Q: What does PET-OMat-S (machine-learned potential) give for ordered GaP0.25As0.75 [No. 38] (ε_biax = +3% in the (001) plane, all other strains zero)?
A: The lowest zone-centre optic mode frequency (negative when imaginary) is 62.56 cm⁻¹.

Q: What does DFT-LDA give for 1T-PtSe2?
A: The lowest zone-centre optic mode frequency (negative when imaginary) is 166.2 cm⁻¹.

Q: What does PBE+D3(BJ) give for CuO2Sn [No. 99]?
A: The lowest zone-centre optic mode frequency (negative when imaginary) is 148.1 cm⁻¹.

Q: What does GGA-PBEsol give for ordered Sn0.5Ge0.5O2 [No. 65] (+4.5% strain applied along the [100] axis)?
A: The lowest zone-centre optic mode frequency (negative when imaginary) is 134.0 cm⁻¹.